AlInN2 (space group P3m1), on the lattice of GaAlN2; GW (G0W0 from PBE); computed direct gap Eg,dir: 1.776 eV [measured: Al0.5In0.5N (alloy, wurtzite, P63mc): optical gap 2.56 eV (film, sputtered on sapphire, degenerate n-type 10^20-10^21 cm-3, Burstein-Moss shifted)]
ZrHfO4 (space group Pc), -0.8% biaxial strain in the (001) plane; DFT-PBEsol; hole effective mass (harmonic mean over directions): 1.947 m_e; E_strained − E_unstrained: 2.039 meV/atom; ⟨σ∥⟩ (tension positive): -3.361 GPa
MnCdTe2 (space group Cmmm); DFT-PBE; total magnetic moment per atom: 0.0 Bohr magnetons per atom
VTa2MoO8 (space group Cm), -0.5% biaxial strain in the (001) plane; revPBE; total magnetic moment per atom: 0.3 Bohr magnetons per atom
B2 RhY, -2.25% uniaxial strain along [001], other dimensions held; DFT-PBEsol; frequency of the lowest Γ-point optical mode (negative values denote imaginary frequencies): 151.1 1/cm
t-Se; DFT (LDA); computed VBM–CBM gap: 0.4 eV [measured: band gap 1.8 eV (0 K)]
MgSnSTe (space group P4/mmm); DFT-PBE; lattice constant a: 4.135 Å; c: 6.101 Å; mass per unit volume: 4.819 g/cm^3; nearest-neighbor distance averaged over all atoms: 2.924 Å; minimum first-shell coordination distance d_min of Mg: 2.924 Å; distance from Mg to its farthest first-shell neighbor: 3.050 Å
InGa4N5 (space group I-4m2); LAK; computed VBM–CBM gap: 1.5 eV [measured: In0.20Ga0.80N (alloy, P63mc): band gap 2.4 eV (film, 298 K, n-type, corrected for Fermi energy using interpolated electron mass, resonant Raman scattering)]
TaLi5O5 (space group C2/m), +1.5% uniaxial strain along [100], other dimensions held; PET-MAD-S 1.6 (machine-learned potential); E_strained − E_unstrained: 1.180 meV/atom; uniaxial stress (+ tensile, − compressive): 2.573 GPa
ZnTe (space group F-43m); GW (G0W0 from PBE); computed VBM–CBM gap: 1.9 eV [measured: band gap 2.26 eV (cubic, 300 K)]
AgW (space group Cmmm); EAM (force field); volume: 17 Å³ per atom
CuCoLa2Sb4 (space group P-4m2), +0.75% biaxial strain in the (001) plane; DFT-PBEsol (remark: doubtful); max. atomic spin moment ms: 0.608 Bohr magnetons
B2 MoW; DFT-r2SCAN; DOS within ~0.2 eV of EF: 0.468 states/eV per atom; mean carrier speed at the Fermi energy: 6.553 10⁵ m/s
InBN2 (space group P3m1); DFT-PBEsol (remark: doubtful: the cell is unstable against strain in DFT); single-crystal elastic constant C11: 30.35 GPa; single-crystal elastic constant C12: 330.5 GPa; single-crystal elastic constant C13: 110.0 GPa; single-crystal elastic constant C33: 562.9 GPa; single-crystal elastic constant C44: 48.71 GPa
NiCo2Fe3 (space group P-3m1); DFT-PBE; computed VBM–CBM gap: 0.0 eV
antifluorite Na2Te, +1.6% uniaxial strain along [111]; PW91 (remark: without LO-TO splitting); highest optical phonon frequency at Γ: 156 1/cm